HSE06+D3 predicts that rhombohedral Cd5SeS4 (R3m, no. 160) has a formation energy of -0.73 eV/atom.